{"compound": "W2RuNi", "space_group": "P4/mmm", "system": "Pd substituting for Ni, 1 in 8", "method": "DFT-PBEsol", "substitution energy [eV]": 0.13}
{"compound": "ZrAuGa", "space_group": "F4̄3m", "system": "(110)-oriented surface, 4.4 Å thin film", "method": "HISS+SOC", "ionization potential [eV]": 4.14}
{"compound": "AlBN₂", "space_group": "P4̄m2", "system": "(100)-oriented surface, 7.0 Å thin film", "method": "DFT (LDA)", "remark": "doubtful: it includes the strain energy of another functional's geometry", "surface energy [J/m2]": 2.60}
{"compound": "InAl₅N₅As", "space_group": "P3m1", "system": "C replacing N (site 1 of 5), substitution level 1/15", "method": "DFT-r2SCAN", "lattice constant a [Å]": 3.268, "lattice constant c [Å]": 16.77, "mean distance from the doped site to its 4 nearest neighbours [Å]": 1.941, "change in volume per atom [%]": 0.895}
{"compound": "CrAl₁₂", "space_group": "Im3̄", "system": "(001)-oriented surface, 7.5 Å thin film", "method": "DFT-r2SCAN", "magnetic moment [μB/atom]": 0.15}
{"compound": "ZrTi₄Ir", "space_group": "C2/m", "system": "(100)-oriented surface, 4.0 Å thin film", "method": "rev-vdW-DF2", "remark": "doubtful: it includes the strain energy of another functional's geometry", "surface energy [J/m2]": 2.38}
{"compound": "Hf₇TaC₆N₂", "space_group": "Cm", "system": "neutral vacant Hf site (site 6 of 7), 48-atom simulation cell, with respect to the elemental phases", "method": "PET-OMAD-S (machine-learned potential)", "formation energy [eV]": 8.03}
{"compound": "Co₂CuAl₃", "space_group": "P4/mmm", "system": "Ni replacing Cu, substitution level 1/4", "method": "DFT-r2SCAN", "density of states within about 0.4 eV of the Fermi level [states/eV per atom]": 0.391}
{"compound": "Mg₂PtSn", "space_group": "P6₃/mmc", "system": "(112̄0)-oriented surface, 11.5 Å thin film", "method": "DFT-PBEsol", "surface energy [J/m2]": 0.92}
{"compound": "HgAl₂SnO₆", "space_group": "R3̄", "method": "DFT-r2SCAN", "hole mass (harmonic mean over directions) [m_e]": 2.350, "elastic constant C11 [GPa]": 311.0, "elastic constant C12 [GPa]": 99.14, "elastic constant C13 [GPa]": 54.13, "elastic constant C33 [GPa]": 188.4, "elastic constant C44 [GPa]": -1.55}
{"compound": "W2SO5", "space_group": "P4mm", "method": "revTPSS", "remark": "doubtful: it includes the strain energy of another functional's geometry", "formation energy [eV/atom]": -1.63}
{"compound": "Ta2Mo9", "space_group": "P-1", "method": "DFT-r2SCAN", "density of states within about 0.4 eV of the Fermi level [states/eV per atom]": 0.481}